Calculated properties

At the ωB97X-D3(BJ) level, the gas-phase reaction MoOCl4 + SiF(OSiH3)3 → Mo(OSi(OSiH3)3)Cl4F (second reactant: a molecular model of a fluoride; surface modeled: silica) shows a Hirshfeld (stockholder) charge of molybdenum in the product of 0.86 e and a Si Hirshfeld charge (reaction site, product) of 0.63 e.

According to r2SCAN+rVV10, AlMe2Cl adsorbed on Si0.5Ge0.5(100), with OH on each dimer's Si and H on its Ge, on alternate sides of the row (coverage 0.82 per nm², intact) (remark: one random arrangement of the alloy) has an E_def,surf of 0.19 eV, a ΔE_def of the adsorbate of 0.32 eV, an adsorbate-surface interaction energy E_int at the adsorbed geometry of -2.11 eV and a non-local van der Waals contribution to the adsorption energy of -0.32 eV.

According to LAK on r2SCAN geometries, an O atom (bonded to 3 In at 2.04 to 2.36 Å) in amorphous phase of In-Ga-Zn-O with 3:1:2 cation stoichiometry (defect-free, quenched sample 2) (remark: such values missed their lab check; a learned potential made the glass) has a C_Q(¹⁷O) of 4.80 MHz.

According to r2SCAN, a Zn atom (bonded to 5 O at 1.91 to 2.45 Å) in amorphous indium-zinc oxide (1:1 In:Zn) (defect-free, quenched sample 2) (remark: such values missed their lab check; a learned potential made the glass) has a ⁶⁷Zn C_Q of 22.1 MHz and an asymmetry parameter of the nuclear quadrupole interaction of 0.15.

According to r2SCAN on r2SCAN+rVV10 geometries, a surface O atom (bonded to H and Si, and to Al of the adsorbate; donating an H bond to O; 0.1 Å below the adsorbate-free surface's top heavy atom) beside the adsorbed product of the step O-AlMe2* + H → O-AlMe* + CH4 (earlier: AlMe3 monomer binds at O-H and loses Me as CH4) on α-cristobalite SiO2(101) with 4.9 Q³ silanols/nm² (coverage 0.61 per nm²) (remark: the product may have lower forms) has a Bader effective charge of oxygen in the ground state of -1.55 e and a final-state partial charge on O from Bader analysis, including the charge of the core hole of -1.14 e.

At the HSE06 on r2SCAN geometries level, an In atom (neighbours O at 2.07, 2.13, 2.14, 2.18 and 2.21 Å; nearest metal In at 3.05 Å; 4.52 Å from the defect) at an O vacancy (charge +1; the missing O was bonded to 2 In and 2 Zn; nearest metals Zn at 2.0 Å, In at 2.1 Å, In at 2.3 Å, Zn at 2.4 Å and In at 3.2 Å) in amorphous phase of In-Ga-Zn-O with 1:1:2 cation stoichiometry (remark: a learned potential made the glass; this form is never the stable one in HSE06) shows an atomic s spin population ρ_s in the PAW sphere of 0.004 electrons, an atomic p spin population (PAW sphere) of 0.002 electrons and a n_d↑ − n_d↓ in the atom's PAW sphere of 0.000 electrons.

According to optB88-vdW//r2SCAN+rVV10, the reaction O-H* + MoCl5 → O-MoCl4* + HCl at a full inhibitor layer of butylphosphonic acid (bound by BuPO3H2 + OH* → PC4H10O3* + H2O; 5.6 per nm²), less one molecule per cell, on Cu2O(100) model of the Cu native oxide, with 5.6 bridging OH sites per nm² (1.43 nm² cell) (remark: not checked against measurements; a higher saddle may lie on the way; a surface atom is drawn up, over an unknown barrier; an unconfirmed saddle; the reference layer relaxed to a lower form) has an energy of the transition state with respect to the separated reactants of 0.05 eV and a transition-state energy difference between the inhibited and uninhibited surfaces (inhibited − uninhibited, each at its best site) of 1.77 eV.

According to RPBE, CF over Ir(111) partly covered by a (2×2) O adlayer of one-quarter monolayer in fcc threefold hollows (coverage 0.98 per nm², reacted: split into CO (with O from the surface, on Ir) and F (on Ir), 1 C-F bond opened) (remark: not checked against measurements; other products may be lower) has a reaction energy for chemisorption from the gas, with reaction at the surface (negative = exothermic) of -5.77 eV.